Computed values

N substituting for O near the a-Al<sub>2</sub>O<sub>3</sub>/a-InGa<sub>3</sub>Zn<sub>2</sub>O<sub>8</sub> interface, 5.2 Å into the amorphous Al2O3 from interface 1, at a site bonded to 4 Al
functional: TASK
remark: one site in one model; not converged with the cell's size; the same calculation in HSE06 missed its lab check
disproportionation energy U_eff for 2 D^q → D^(q+1) + D^(q−1), q = 0: 0.97 eV

Al(N(CH3)2)2(CH3) adsorbed on Al-terminated D023-ZrAl3(110)
functional: r2SCAN+rVV10//rev-vdW-DF2
remark: the same calculation in rev-vdW-DF2 missed its lab check
adsorbate binding energy (negative = attractive): -3.01 eV
formation energy relative to Al(s), CH<sub>4</sub>(g), NH<sub>3</sub>(g) and H<sub>2</sub>(g): 1.46 eV

α-quartz SiO<sub>2</sub>(10-10) with a vicinal silanol density of 7.6 nm⁻², etch step (*O)SiF3 + H2O(g) → *OH + SiF3(OH)(g) (H2O breaking the last Si-O back bond; once the site has reacted with 2 HF), 1.31 nm² cell
functional: r2SCAN+rVV10
remark: not checked against measurements
E<sub>ads</sub> of the reactant (negative if bound): -0.76 eV
net energy change from isolated reactants to isolated products: 0.16 eV
net energy change from separated reactants to separated products at the best site located: 0.10 eV
ΔE (separated reactants → adsorbed products): -0.64 eV
desorption energy of the gas-phase product: 0.80 eV

hexagonal La<sub>2</sub>O<sub>3</sub>, N<sub>O</sub>–Si<sub>La</sub> pair, charge +1, spin 1/2, on the O site with 6 La at a mean 2.73 Å, about Cs symmetry, nucleus: N with 5 La at 2.41 to 2.75 Å, part of the defect and with the most spin
functional: PBEsol on HSE06 geometries
remark: this charge is never the stable one
isotropic hyperfine parameter A<sub>iso</sub> of ¹⁴N: 15.7 MHz
dipolar hyperfine coupling T of ¹⁴N (A∥ = A<sub>iso</sub> + 2T): 34.4 MHz
¹⁴N nuclear quadrupole coupling constant: 5.33 MHz
N↑ − N↓ in the atom's Voronoi cell: 0.833 electrons

amorphous Al2O3 on amorphous In3GaZn2O8, In vacancy with added H (charge 0; 1.7 Å into the amorphous In3GaZn2O8 from the interface; nearest its centre are H at 0.6 Å, O at 1.4 Å and O at 1.6 Å) in a stack
functional: PBEsol on HSE06 geometries
remark: atoms' shifts narrowly missed their lab check; one small model of the interface
defect-induced initial-state ΔE<sub>B</sub>(O 1s) for one atom at a distance of 1.4 Å from the defect center: 0.60 eV
defect-induced initial-state ΔE<sub>B</sub>(O 1s) for one atom at a distance of 1.6 Å from the defect center: 1.68 eV
defect-induced initial-state ΔE<sub>B</sub>(O 1s) for one atom at a distance of 2.1 Å from the defect center: 0.94 eV
defect-induced initial-state ΔE<sub>B</sub>(O 1s) for one atom at a distance of 2.5 Å from the defect center: -0.81 eV
defect-induced initial-state ΔE<sub>B</sub>(O 1s) for one atom at a distance of 2.6 Å from the defect center: -0.60 eV
defect-induced initial-state ΔE<sub>B</sub>(In 3d) for one atom at a distance of 2.7 Å from the defect center: -0.03 eV

diamond cubic Si [Fd-3m], Sb on Si's site next to interstitial Si, net spin 1 μB at charge +2 and 0 μB at charge +1
functional: HISS
remark: it has rearranged away from the named sites; the pair isn't bound at some charges; such values missed their lab check
vertical emission energy for radiative capture of an electron by the defect in charge state +2: 0.74 eV
vertical photoionisation energy for electron release from charge state +1: 1.15 eV
vertical emission energy for radiative capture of a hole by the defect in charge state +1: 0.27 eV
E<sub>opt</sub> (vertical), hole photoionization to the valence band from charge +2: 0.68 eV

amorphous SiOₓ with x = 1.5 (modelled as Si44O66), reaction Si-O + HCl → Si-Cl + H-O of one molecule with one Si-O bond, lowest found in a search over such bonds
functional: r2SCAN+rVV10
remark: barely checked against measurements; the glass is a bond-switching model; probably about 0.2 eV too low, to judge by coupled cluster on molecules
saddle-point energy (isolated molecule + pristine glass taken as zero): 0.23 eV

4H-SiC, S<sub>C</sub>–Ti<sub>Si</sub> pair, 4H polytype, charge 0, spin 1, on the quasi-cubic site of C and the quasi-cubic site of Si, about C3v symmetry, nucleus: Ti with 4 C at 2.05 to 2.50 Å and 1 S at 2.31 Å, part of the defect and with the most spin
functional: PBEsol on HSE06 geometries
N↑ − N↓ in the atom's Voronoi cell: 1.004 electrons

hexagonal WC [P-6m2], WC-type structure, under a constant hydrostatic tension of 2 GPa, in tension along [0001], other stresses relaxed, stress and strain counted from the hydrostatic state
functional: DFT-r2SCAN
volume change at 1% tensile strain: 0.7 %
volume change at 2.5% tensile strain: 1.7 %
volume change at 5% tensile strain: 3.4 %
volume change at 7.5% tensile strain: 5.1 %
volume change at 10% tensile strain: 6.8 %

B on Si's site with added H near the interface of HfO2 on Si(001), 8.6 Å into the Si from interface 1, the upper (001) face of Si against HfO2
functional: DFT-r2SCAN
remark: one site in one model; not checked against measurements
binding energy (positive = bound) relative to interstitial H located 7.9 Å into the Si, with the Fermi level at the Si valence band maximum: 0.92 eV
binding energy E<sub>B</sub> (reference: H interstitial 7.9 Å into the Si, E<sub>F</sub> = (E<sub>C</sub> + E<sub>V</sub>)/2 in Si, positive means bound): 0.92 eV
energy cost of moving the bound H to an interstitial site 7.9 Å into the Si when the Fermi level lies at the Si conduction band minimum (CBM): 0.55 eV

HF attack on a Ga(OH)<sub>2</sub>(H<sub>2</sub>O)-AsH<sub>2</sub> cluster representing GaAs with Ga–As bond rupture in aqueous medium, 3 further explicit waters, etchant at 1 mol/L, a path on which the metal first binds the new group
functional: DLPNO-CCSD(T)/CBS//B3LYP-D4 plus ωB97M-V/SMD solvation
remark: this method missed its lab check; includes the metal's uptake of water; the metal may hold too few waters
Gibbs free energy of the second intermediate (bond intact, new non-water ligand on the metal) relative to the separated reactants at 25 °C: 10.3 kJ mol⁻¹

gaseous GeMe4, name: tetramethylgermane
functional: binary-encounter-Bethe (BEB) theory on G0W0 levels//ωB97X-D3(BJ)
remark: this method missed its lab check
peak electron-impact TICS: 16.8 Å²

β-Si<sub>3</sub>N<sub>4</sub>(0001) surface with 6.0 NH<sub>2</sub> and 6.0 NH groups per nm², etch step (*N)2(*NH)Si(NH2) + HF(g) + HF(g) → (*N)2(*NH)SiF + HF(g) + NH3(g) (HF replacing NH2, with a second HF as the proton's relay), 1.50 nm² cell
functional: transition-state theory on ωB97M-V//r2SCAN+rVV10
remark: r2SCAN+rVV10 missed its lab check on barriers; a higher saddle may lie on the way; the saddle covers only a later part of the step
log10 of the first-order rate constant in s⁻¹ for reaction of the adsorbed reactant at 25 °C: -6.8
log10 of the first-order rate constant in s⁻¹ for reaction of the adsorbed reactant at 250 °C: 1.6
log10 of the first-order rate constant in s⁻¹ for reaction of the adsorbed reactant at 600 °C: 6.1

non-crystalline In–Ga–Zn oxide with [In]:[Ga]:[Zn] = 1:1:4, O atom (bonded to 2 Ga and 2 Zn; 3.50 Å from the defect) at interstitial H (charge -1; as a hydroxyl; nearest metals Zn at 2.3 Å, Zn at 2.5 Å, Zn at 2.5 Å, Zn at 2.6 Å and Ga at 2.9 Å)
functional: DFT-r2SCAN
remark: such values missed their lab check; a learned potential made the glass; it may ionize in a larger cell; metals trap two of the electrons, and in HSE06 such forms are almost never as stable as charge +1; includes a lasting rearrangement of the glass
¹⁷O C_Q: -2.86 MHz
quadrupolar asymmetry: 0.25

reaction Cu(Cp)* → Cu(cyclo[CCHCHCHCH])* + H* on Cu(111)
functional: RPBE//rev-vdW-DF2
remark: this method puts whole depositions too far uphill; an adsorbate's ring lies on the surface, and has nearly left its metal
ΔE<sub>r</sub> (each adsorbed species calculated separately): 1.43 eV

N vacancy near the interface of pseudomorphic Al<sub>0.5</sub>Ga<sub>0.5</sub>N on GaN(0001), 6.1 Å into the Al0.5Ga0.5N from interface 1, the Ga face, (0001), of GaN against Al0.5Ga0.5N, at a site bonded to 2 Al + 2 Ga
functional: TASK
remark: one site in one model; the same calculation in HSE06 missed its lab check
disproportionation energy U_eff for 2 D^q → D^(q+1) + D^(q−1), q = +2: -0.17 eV
disproportionation energy U_eff for 2 D^q → D^(q+1) + D^(q−1), q = +1: 2.99 eV
disproportionation energy U_eff for 2 D^q → D^(q+1) + D^(q−1), q = 0: 0.32 eV

θ-Al2O3 [C2/m], F on O's site next to a vacancy of O, charge 0, spin 1/2, on the O site with 3 Al at a mean 1.83 Å and the O site with 3 Al at a mean 1.79 Å, about C1 symmetry, nucleus: O with 4 Al at 1.79 to 2.04 Å, 3.06 Å from the atom with the most spin
functional: r2SCAN on HSE06 geometries
remark: in a test radical the isotropic part was over 25% off the all-electron value
¹⁷O A<sub>iso</sub>: -65.6 MHz
anisotropic part b of the ¹⁷O hyperfine interaction (A∥ = a<sub>iso</sub> + 2b): -6.21 MHz

oxygen vacancy (V_O) close to the interface between amorphous Al<sub>2</sub>O<sub>3</sub> and amorphous SiO<sub>2</sub>, 4.7 Å into the amorphous SiO2 from interface 1, at a site bonded to 2 Si
functional: DFT-HSE06
remark: one site in one model; a metastable level; the carrier is trapped on other atoms nearby; its rebonding leaves an atom further out short of a bond; this method missed its lab check; includes rebonding
lattice relaxation energy following the vertical 0 → +1 transition: 1.57 eV
mass-weighted atomic displacement on charge capture or emission, ΔQ (+1/0): 20.3 amu^½ Å

amorphous In-Ga-Zn oxide (In:Ga:Zn = 3:1:1), In atom (bonded to 5 O; 2.61 Å from the defect) at an O vacancy holding two H (charge +2; as one H on metal and a hydroxyl; the missing O was bonded to 3 In and 1 Zn; nearest metals In at 2.1 Å, In at 2.2 Å, Zn at 2.7 Å, In at 2.7 Å and Zn at 2.9 Å)
functional: LAK on r2SCAN geometries
remark: such values missed their lab check, which had only other elements; a learned potential made the glass
quadrupole coupling constant C_Q of ¹¹⁵In: -255 MHz

perovskite-phase BaZrO<sub>3</sub> with 2 gallium substituted for zirconium and 1 oxygen vacancy for every 8 formula units, lowest arrangement found, stress-free, space group Amm2
functional: HSE06 on r2SCAN+rVV10 geometries
remark: not checked against measurements; its symmetry isn't settled
calculated VBM–CBM gap: 4.35 eV

amorphous indium zinc oxide with an atomic In:Zn ratio of 1:2, Zn atom (bonded to 4 O; 3.47 Å from the defect) at an O vacancy with one H 2.4 Å away (charge -1; as H on metal; the missing O was bonded to 2 In and 2 Zn; the metals nearest to the vacant site are In at 1.8 Å, Zn at 2.2 Å, In at 2.4 Å, Zn at 2.4 Å and Zn at 3.5 Å)
functional: DFT-r2SCAN
remark: not checked against measurements; a learned potential made the glass; it may ionize in a larger cell; metals trap two of the electrons, and in HSE06 such forms are almost never as stable as charge +1; without the cell's charged background, about 0.2 eV higher per unit of positive charge; with the core hole its sign may differ
Zn 1s binding energy shift in the initial-state approximation, relative to the Zn mean in the pristine film: 0.18 eV
initial-state Zn 1s core-level shift (CLS) from the same atom's binding energy in the pristine structure: 0.10 eV

a bilayer of PtSSe (S-Pt-Se from the bottom) on ZrS2 sliding from AbC AbC to AbC BcA stacking, sites lettered from the bottom, anions in capitals, strained to a common lattice
functional: r2SCAN+rVV10
remark: not checked against measurements
lattice parameter: 3.640 Å
ε<sub>biax</sub>(ZrS<sub>2</sub> layer): -1.01 %
biaxial strain imposed on the PtSSe (S-Pt-Se from the bottom) layer: 0.92 %
absolute value of the vacuum potential step across an isolated PtSSe layer held at this lattice: 0.736 V
shift in the vacuum electrostatic potential step, Δ(V<sub>above</sub> − V<sub>below</sub>): 85.2 mV
magnitude of ΔP_2D/2 on switching (out-of-plane dipole per unit area): 0.377 pC/m

wurtzite GaN [P63mc], In on Ga's site next to Mn on Ga's site, charge 0, spin 2, about Cs symmetry
functional: DFT-HSE06
N↑ − N↓ summed over all Ga atoms: 0.10 electrons
N↑ − N↓ summed over all In atoms: 0.00 electrons
N↑ − N↓ summed over all Mn atoms: 3.80 electrons
N↑ − N↓ summed over all N atoms: 0.10 electrons

Hf<sub>2</sub>Si<sub>2</sub>O<sub>5</sub>N<sub>2</sub> (amorphous), reaction Hf-N + H2 → Hf-H + H-N of one molecule with one Hf-N bond, at one 2.41 Å bond picked as typical, with the attacked Hf bonded to 5 O and 3 N, and the leaving N to 2 Si and 2 Hf at angles of 90°, 97° and 129° to the bond, before the molecule comes
functional: r2SCAN+rVV10
remark: a learned potential made the glass
QTAIM charge of the attacked Hf center: 2.56 e
Bader charge on the leaving N atom: -2.16 e